{"formula": "PdVSe5", "sg": "Cmcm", "xc": "r2SCAN+rVV10", "wavelength of the dip in reflectivity [nm]": 500, "dip reflectance [%]": 45}
{"formula": "AgNiS2", "sg": "R-3m", "xc": "r2SCAN", "wavelength of the dip in reflectivity [nm]": 670, "dip reflectance [%]": 32}
{"formula": "hafnium diantimonide", "sg": "P4/nmm", "xc": "r2SCAN", "wavelength of the dip in reflectivity [nm]": 410, "dip reflectance [%]": 48}
{"formula": "CaCo2P2", "sg": "I4/mmm", "xc": "r2SCAN", "wavelength of the dip in reflectivity [nm]": 400, "dip reflectance [%]": 33}